Computed values

BaSrGa6AlIn (Imm2) | r2SCAN meta-GGA | calculated band gap E_g 0.00 eV